Simulation summary

With GGA-PBE, we obtain for CaPt in Pm-3m a formation enthalpy of -0.84 eV per atom.

With HSE, we obtain for 2H-CuScO2 in P63/mmc a formation enthalpy of -2.53 eV per atom.

With r²SCAN, we obtain for Ni7B3 in P63mc a formation enthalpy of -0.25 eV per atom.

With r²SCAN+D4, we obtain for Bi2ZnO4 in Pbcn a formation enthalpy of -1.33 eV per atom.

With r²SCAN, we obtain for VPd6Pt3 in Pm a formation enthalpy of -0.21 eV per atom.

With r²SCAN, we obtain for ScAlCO in R-3m a formation enthalpy of -1.92 eV per atom.

With r²SCAN, we obtain for EuZn2P2 in P-3m1 a formation enthalpy of -0.86 eV per atom.

With r²SCAN, we obtain for Ti3Mo2Si3 in P63/mcm a formation enthalpy of -0.68 eV per atom.